Simulation summary

At the r2SCAN+D3(BJ) level, cubic Kr (Fm-3m, cubic) (at 1 GPa) (remark: doubtful) shows a directionally averaged hole effective mass (harmonic mean) of 1.536 m_e. At the r²SCAN level, K4AuI2Cl (Imma) (remark: doubtful) shows a directionally averaged hole effective mass (harmonic mean) of 1.985 m_e. At the r²SCAN level, trigonal Ti3CoPt2Si3 (P3m1, trigonal) shows a mean atomic volume of 16 Å^3/atom. At the PBEsol+DMFT level, trigonal PtCo2Pd (P3m1, trigonal) (on the lattice of FeCo2Pd) shows a largest persistent d-electron local moment in the paramagnet of 1.002 μ_B, a largest instantaneous d-shell magnetic moment of 1.690 μ_B and a quasiparticle mass enhancement of 2.244.